Simulation summary

| Formula | Symmetry | Method | Formation energy [eV per atom] |
|---|---|---|---|
| CsKLi<sub>2</sub>O<sub>2</sub> | Cm | MACE-MPA-0 (machine-learned potential) | -1.46 |